r²SCAN+rVV10 gives the Rh-Pd-Zn-In compound Rh2Pd6ZnIn7 (P4/mmm) a mass density of 10.76 g/cm3, a formation energy with respect to competing phases of 13 meV/atom, a cohesion energy of 4.22 eV atom⁻¹ and a density of states at the Fermi energy of 0.38 per eV per atom. r²SCAN+rVV10 predicts that bismuth gallium sulfide (Bi3GaS6) (P21/m) has a mass density of 6.23 g/cm3 and a cohesion energy of 3.39 eV atom⁻¹. PBEsol predicts that Be3Ga2Si6O18 (P6/mcc) has a mass density of 2.95 g/cm3 and a formation energy with respect to competing phases of 6 meV/atom. r2SCAN predicts that Mg4NiRh6As6 (P42/mmc) has a mass density of 7.77 g/cm3, a formation energy with respect to competing phases of 6 meV/atom, a cohesion energy of 4.27 eV atom⁻¹ and a density of states at the Fermi energy of 0.36 per eV per atom. r2SCAN predicts that KCaLaF6 (Cmcm) has a mass density of 3.91 g/cm3, a formation energy with respect to competing phases of 40 meV/atom and a cohesion energy of 5.41 eV atom⁻¹. r2SCAN gives Sr6Ge5N2 (Pmmn) a mass density of 4.62 g/cm3, a formation energy with respect to competing phases of -8 meV/atom, a cohesion energy of 3.83 eV atom⁻¹ and a density of states at the Fermi energy of 0.11 per eV per atom. r2SCAN predicts that the Na-La-Sc compound NaLa2Sc3 (P-3m1) has a mass density of 3.95 g/cm3, a formation energy with respect to competing phases of 120 meV/atom, a cohesion energy of 3.38 eV atom⁻¹ and a density of states at the Fermi energy of 0.72 per eV per atom. r²SCAN+rVV10 gives scandium nitride (Sc5N4) (R-3m) a mass density of 4.04 g/cm3, a formation energy with respect to competing phases of 16 meV/atom, a cohesion energy of 6.48 eV atom⁻¹ and a density of states at the Fermi energy of 0.29 per eV per atom.